crystal & symmetry & system & method & remark & result & measured \\
\hline
NaCN & Pnma & - & r2SCAN & - & mean electronic relative permittivity 1.655; long-wavelength refractive index (mean over directions) 1.286 & NaCN (Fm-3m): refractive index 1.452 (at 589 nm, 298 K) \\
Na$_2$CdCl$_4$ (sodium cadmium chloride) & Cmmm & - & LDA & - & mean electronic relative permittivity 2.855; long-wavelength refractive index (mean over directions) 1.690 & - \\
MgCdS2 & Pc & - & r2SCAN & - & mean electronic relative permittivity 4.835; long-wavelength refractive index (mean over directions) 2.199 & - \\
double perovskite Ba$_2$ScNbO$_6$ & Fm$\bar{3}$m & - & LDA & - & mean electronic relative permittivity 5.311; long-wavelength refractive index (mean over directions) 2.304; birefringence (extraordinary less ordinary index) 0.000 & - \\
Na$_3$ScCl$_6$ (sodium scandium chloride) & R$\bar{3}$ & - & r2SCAN & - & mean electronic relative permittivity 2.677; long-wavelength refractive index (mean over directions) 1.636; birefringence (extraordinary less ordinary index) 0.039 & - \\
Cd$_2$Sc$_3$InO$_8$ (cadmium scandium indium oxide) & R$\bar{3}$m & - & PBEsol & - & mean electronic relative permittivity 4.653; long-wavelength refractive index (mean over directions) 2.157; birefringence (extraordinary less ordinary index) 0.011 & - \\
Ba$_2$Ag$_2$O$_3$ (barium silver oxide) & C2/m & - & PBEsol & - & mean electronic relative permittivity 4.705; long-wavelength refractive index (mean over directions) 2.169 & - \\
CsCd$_2$GaSe$_4$ (cesium cadmium gallium selenide) & I$\bar{4}$2m & - & r2SCAN & doubtful: a reported test of magnetic order or of stability may not show what is said of it & mean electronic relative permittivity 6.954 & - \\
BaSrPF & P4/nmm & - & LDA & - & mean electronic relative permittivity 6.328; long-wavelength refractive index (mean over directions) 2.516 & - \\
La$_2$SnSe$_4$ (lanthanum tin selenide) & C2/m & with the lattice vectors of Y$_2$SnSe$_4$ & PBEsol & doubtful & mean electronic relative permittivity 10.97; long-wavelength refractive index (mean over directions) 3.312 & - \\
YWN3 & R3c & at 10 GPa & LDA & - & mean electronic relative permittivity 13.46; long-wavelength refractive index (mean over directions) 3.668 & - \\
Na$_2$MgZnB$_2$N$_4$ & C222 & - & AM05 & - & mean electronic relative permittivity 3.380; long-wavelength refractive index (mean over directions) 1.838 & - \\
Lu$_2$Sc$_2$InN$_5$ (lutetium scandium indium nitride) & R3m & - & PBEsol & doubtful & mean electronic relative permittivity 10.99; mean lattice thermal conductivity at 300 K 9.817 W/(m K); lattice thermal conductivity across the c axis at 300 K 12.04 W/(m K); lattice thermal conductivity along the c axis at 300 K 5.377 W/(m K); mean lattice thermal conductivity at 300 K with a single isotope of each element 9.824 W/(m K); long-wavelength refractive index (mean over directions) 3.316 & - \\
BaPdO$_3$ (barium palladium oxide) & C2/m & - & PBEsol & - & mean electronic relative permittivity 5.812; long-wavelength refractive index (mean over directions) 2.411 & - \\
CsBa$_2$TaO$_5$ (cesium barium tantalum oxide) & Immm & - & HLE16 & - & mean electronic relative permittivity 3.713; long-wavelength refractive index (mean over directions) 1.927 & - \\
Ti3GeO8 & Pmmm & - & r2SCAN & - & mean electronic relative permittivity 6.205; long-wavelength refractive index (mean over directions) 2.491 & - \\
Ag2ZnSnS4 & I-4 & - & r2SCAN & doubtful & mean electronic relative permittivity 6.764; long-wavelength refractive index (mean over directions) 2.601 & - \\
InPSSe3 & P1 & - & PBEsol & - & mean electronic relative permittivity 7.572; long-wavelength refractive index (mean over directions) 2.752 & - \\
Cs$_2$Rb$_2$Br$_3$I & Cmmm & - & r2SCAN+D3(BJ)-ATM & - & mean electronic relative permittivity 2.484; long-wavelength refractive index (mean over directions) 1.576 & - \\
K$_3$NaH$_2$O$_2$Cl$_2$ & Pm & - & r2SCAN & - & mean electronic relative permittivity 2.282; long-wavelength refractive index (mean over directions) 1.511 & - \\
chalcopyrite MgSiAs$_2$ & I$\bar{4}$2d & +1.8% [001]/[100] shear strain & PBEsol & doubtful & mean electronic relative permittivity 10.28; long-wavelength refractive index (mean over directions) 3.207 & - \\
LuTeH & P-6m2 & - & PBEsol & - & mean electronic relative permittivity 11.88; long-wavelength refractive index (mean over directions) 3.446 & - \\
ordered Cd$_{0.25}$Zn$_{0.75}$Te & P$\bar{4}$m2 & +1.6% equibiaxial strain in (001), other strain components zero & r2SCAN+D3(BJ) & - & mean electronic relative permittivity 7.868; long-wavelength refractive index (mean over directions) 2.805 & - \\
Zn$_5$SeS$_3$Te & Cm & - & PBEsol & doubtful & mean electronic relative permittivity 7.048; long-wavelength refractive index (mean over directions) 2.655 & - \\
ordered Mg$_{0.5}$Cd$_{0.5}$I & P6$_3$/mmc & - & PBEsol & - & mean electronic relative permittivity 5.107; long-wavelength refractive index (mean over directions) 2.260 & - \\
BaSrSi$_8$O$_{18}$ & P312 & - & r2SCAN & - & mean electronic relative permittivity 2.718; long-wavelength refractive index (mean over directions) 1.649; birefringence (extraordinary less ordinary index) -0.020 & - \\
SrCuTeF & P4/nmm & - & PBEsol & - & mean electronic relative permittivity 6.931; long-wavelength refractive index (mean over directions) 2.633 & - \\
trigonal AgC$_2$N$_3$ & - & - & r2SCAN+D4 & - & mean electronic relative permittivity 3.618; long-wavelength refractive index (mean over directions) 1.902; birefringence (extraordinary less ordinary index) 0.632 & - \\
KGaGeSe$_2$S$_2$ & C2 & - & r2SCAN+D3(BJ) & - & mean electronic relative permittivity 4.984; long-wavelength refractive index (mean over directions) 2.233 & - \\
BiSb$_3$O$_8$ & C2 & under biaxial strain of +3% in the (001) plane & r2SCAN+D4 & - & mean electronic relative permittivity 4.926; long-wavelength refractive index (mean over directions) 2.220 & - \\
Mg$_2$Zn$_3$STe$_4$ & R3m & +1.5% equibiaxial strain in (11$\bar{2}$0), other strain components zero & PBEsol & doubtful & mean electronic relative permittivity 7.362; long-wavelength refractive index (mean over directions) 2.713 & - \\
AgHfPO$_5$ & C2/c & - & r2SCAN+D3(BJ) & - & mean electronic relative permittivity 3.540; long-wavelength refractive index (mean over directions) 1.881 & - \\